{"compound": "AlAmTeO6", "space_group": "P-31c, #163", "method": "r2SCAN meta-GGA", "5s orbital population per Te atom (occupied states)": 0.7, "centroid of the occupied Te 5s PDOS (E_VBM = 0) [eV]": -10.96, "5p orbital population per Te atom (occupied states)": 1.3, "centroid of the occupied Te 5p PDOS (E_VBM = 0) [eV]": -7.09, "2p orbital population per O atom (occupied states)": 5.0, "centroid of the occupied O 2p PDOS (E_VBM = 0) [eV]": -4.24}
{"compound": "cesium indium vanadium iodide Cs2InVI6", "space_group": "C2/m, #12", "method": "r2SCAN+U+rVV10", "5p orbital population per Cs atom (occupied states)": 6.0, "centroid of the occupied Cs 5p PDOS (E_VBM = 0) [eV]": -8.33, "5s orbital population per In atom (occupied states)": 1.8, "centroid of the occupied In 5s PDOS (E_VBM = 0) [eV]": -3.08, "5p orbital population per In atom (occupied states)": 1.2, "3d orbital population per V atom (occupied states)": 3.6}